[PBEsol] K1 Se2 Ti1 (space group R3m), (11-20)-oriented surface, 3.7 Å film: avg. NN distance rNN = 2.699 Å, film thickness (nucleus to nucleus) = 2.450 Å, shortest interatomic distance = 2.464 Å
[LDA] Br4 Co1 Ni1 (space group C2/m): maximum site-projected spin moment = 2.371 Bohr magnetons
[HSE06@PBE] S1 Se1 W1 (space group Cm), two-dimensional crystal, 1 layer (remark: doubtful): E_vac − E_VBM = 6.0 eV
[LDA] 4H-SnS2 (space group P63mc), sheet, 1 layer: cleavage energy = 0.2 J m-2